- cubic CoSi (100)/tetragonal MnO2 (100) interface: r2SCAN+rVV10 (remark: this method failed a lab check: work of separation) interfacial work of separation 2.49 J m⁻²
- monoclinic Al2O3 (100)/cubic NaBr (100) interface: r2SCAN+rVV10 interfacial work of separation 0.259 J m⁻², minimum atom–atom distance between film and substrate 3.08 Å, dipole potential step across the interface 0.209 eV
- monoclinic NdB3O6 (10-1)/cubic Si (110) interface, coincidence cell 3: r2SCAN+rVV10 interfacial work of separation 0.605 J m⁻², minimum atom–atom distance between film and substrate 1.72 Å, dipole potential step across the interface -1.94 eV
- Fm-3m PtSn2(110) on Fm-3m Cu(110), fit 3: r2SCAN+rVV10 interfacial work of separation 2.26 J m⁻², minimum atom–atom distance between film and substrate 2.60 Å, contact potential difference (CPD) -0.206 eV
- tetragonal BaS3 (100)/rhombohedral Al2O3 (0001) interface: r2SCAN+rVV10 interfacial work of separation 0.963 J m⁻², minimum atom–atom distance between film and substrate 2.27 Å, dipole potential step across the interface 2.04 eV
- Imm2 Cu2SnTe3(010) on P2/c YTaO4(010): r2SCAN+rVV10 (remark: this method failed a lab check: work of separation) interfacial work of separation 0.213 J m⁻²
- Pt (111) bonded to tetragonal zirconia-structured ZrO2 (001): r2SCAN+rVV10 (remark: this method failed a lab check: a work of adhesion's change between two substrates) interfacial work of separation 1.11 J m⁻², adhesion work (no more than twice the surface energy of the metal) 1.11 J m⁻², wetting angle θ 118 deg
- triclinic HfZrO4 (001) [baddeleyite (001)]/tetragonal ZrO2 (001) interface: r2SCAN+rVV10 interfacial work of separation 3.39 J m⁻², minimum atom–atom distance between film and substrate 2.14 Å, dipole potential step across the interface 0.0893 eV
- tetragonal PdHg (110)/cubic Au (111) interface: r2SCAN+rVV10 interfacial work of separation 2.11 J m⁻², minimum atom–atom distance between film and substrate 2.70 Å, contact potential difference (CPD) -0.651 eV
- hexagonal YCuO2 (11-20)/orthorhombic CaNb2O4 (100) interface: r2SCAN+rVV10 interfacial work of separation 1.49 J m⁻², minimum atom–atom distance between film and substrate 2.01 Å, dipole potential step across the interface 0.266 eV
- tetragonal MgF2 (100)/tetragonal Ca4P2O (001) interface: r2SCAN+rVV10 interfacial work of separation 0.920 J m⁻², minimum atom–atom distance between film and substrate 2.15 Å, dipole potential step across the interface 1.55 eV
- I4/mcm Nb5Ge3(110) on Ima2 Ca2Al2O5(010): r2SCAN+rVV10 (remark: this method failed a lab check: work of separation) interfacial work of separation 2.25 J m⁻²
- C2/m Pt3Si(11-1) on Fm-3m Cu(111), fit 2: r2SCAN+rVV10 interfacial work of separation 3.40 J m⁻², minimum atom–atom distance between film and substrate 2.37 Å, contact potential difference (CPD) 0.539 eV
- F-43m VFeSb(110) on Pm-3m BaSnO3(110): r2SCAN+rVV10 interfacial work of separation 2.75 J m⁻², minimum atom–atom distance between film and substrate 1.74 Å, dipole potential step across the interface -0.141 eV
- P4/mmm TaRu(110) on R-3m LaCuO2(01-12): r2SCAN+rVV10 (remark: this method failed a lab check: work of separation) interfacial work of separation 2.55 J m⁻²
- tetragonal TiAlN2 (110) [rock salt (100)]/cubic InAs (110) interface, coincidence cell 2: r2SCAN+rVV10 (remark: this method failed a lab check: work of separation) interfacial work of separation 0.846 J m⁻²
- Pm-3m HfIr3(111) on P63/mmc Ru(0001): r2SCAN+rVV10 interfacial work of separation 6.04 J m⁻², minimum atom–atom distance between film and substrate 2.63 Å, contact potential difference (CPD) -0.141 eV
- cubic Al (100)/orthorhombic CaZrO3 (010) interface: r2SCAN+rVV10 (remark: this method failed a lab check: work of separation) interfacial work of separation 1.38 J m⁻²
- tetragonal PbTiO3 (100)/hexagonal MoSe2 (0001) interface: r2SCAN+rVV10 interfacial work of separation 0.511 J m⁻², minimum atom–atom distance between film and substrate 2.95 Å, dipole potential step across the interface 0.180 eV
- cubic MgAu (111)/orthorhombic BaSi2O5 (100) interface: r2SCAN+rVV10 (remark: this method failed a lab check: work of separation) interfacial work of separation 0.937 J m⁻²
- orthorhombic BaZnOS (001)/trigonal CaMg2As2 (0001) interface: r2SCAN+rVV10 interfacial work of separation 0.504 J m⁻², minimum atom–atom distance between film and substrate 2.40 Å, dipole potential step across the interface 0.558 eV
- hexagonal MnBi (10-10)/orthorhombic NiSi (001) interface: r2SCAN+rVV10 interfacial work of separation 1.55 J m⁻², minimum atom–atom distance between film and substrate 2.52 Å, contact potential difference (CPD) -0.197 eV
- cubic Ta (110)/cubic LaSe (100) interface: r2SCAN+rVV10 interfacial work of separation 1.97 J m⁻², minimum atom–atom distance between film and substrate 2.72 Å, contact potential difference (CPD) 2.64 eV
- cubic Cu2O (110)/cubic ZnAl2O4 (110) interface: r2SCAN+rVV10 interfacial work of separation 1.69 J m⁻², minimum atom–atom distance between film and substrate 1.80 Å, dipole potential step across the interface -0.249 eV